Computed values

* Fe$_{3}$CoPtNi in P4mm: DFT-PBEsol net moment 1.84 μB per atom